Computed values

When CuGa2Ti2 (P4/mbm) is calculated with r2SCAN, the average Bader volume per Ti atom is 11.7 Å^3, the average Bader volume per Cu atom is 16.7 Å^3 and the average Bader volume per Ga atom is 18.1 Å^3.
When Zr2AuIn (I4/mmm) is calculated with r2SCAN, the nearest-neighbour bond length d(Zr–Au) is 3.07 Å and the nearest-neighbour bond length d(Zr–In) is 3.07 Å.
When Ba3CaGe2O8 (P-3m1) is calculated with r2SCAN, the splitting of the top two valence bands is 0.00 eV.
We ran r2SCAN on Sn2Sr3Zn (Pnma) and found that its 3d orbital population per Zn atom (occupied states) is 10, its centre of gravity of the occupied Zn 3d states with respect to the Fermi energy is -7.63 eV, its 5s orbital population per Sn atom (occupied states) is 1.7, its centre of gravity of the occupied Sn 5s states with respect to the Fermi energy is -7.05 eV, its 5p orbital population per Sn atom (occupied states) is 4.3 and its centre of gravity of the occupied Sn 5p states with respect to the Fermi energy is -1.51 eV.
When C14H11GdN2O11 (P-1) is calculated with r2SCAN+rVV10, the 2p orbital population per N atom (occupied states) is 3.5, the centre of gravity of the occupied N 2p states with respect to the top of the valence band is -3.73 eV, the 1s orbital population per H atom (occupied states) is 0.5, the centre of gravity of the occupied H 1s states with respect to the top of the valence band is -6.24 eV, the 5d orbital population per Gd atom (occupied states) is 1.2 and the centre of gravity of the occupied Gd 5d states with respect to the top of the valence band is -3.29 eV.
We ran HSE06 on C10H10HgI2N4 (P-1) and found that its calculated Eg^dir is 2.36 eV, its calculated SOC-corrected band gap is 2.17 eV and its calculated minimum vertical band gap in the presence of SOC is 2.17 eV.
We ran r2SCAN+rVV10 on Na3PuSc2Te6 (C2/m) and found that its heat of formation is -1.39 eV atom⁻¹.
We ran r2SCAN on Co2RhV2 (P4/mbm) and found that its interband ε2 averaged over 800–2500 nm is 49.